orthorhombic SnBaSeS₂ (space group Pnma, #62)
functional: DD-RSH-CAM with spin-orbit coupling
calculated band gap: 1.25 eV